Within RPBE//rev-vdW-DF2, the reaction MoH2(EtCp)2* + H* → MoH(EtCp)2* + H2* on Mo(110) (remark: this method puts whole depositions too far uphill) is found to have a reaction energy relative to isolated adsorbed species, without coadsorbate interactions of 0.97 eV.
Within optB88-vdW//rev-vdW-DF2, the step from cyclo[C(CH$_2$)CHCHCHCH]* and O* (initial state) to cyclo[C(CH)CHCHCHCH]* and OH* (final state) on the Ru(0001) facet (remark: not checked against measurements) is found to have a reaction energy relative to isolated adsorbed species, without coadsorbate interactions of 1.00 eV.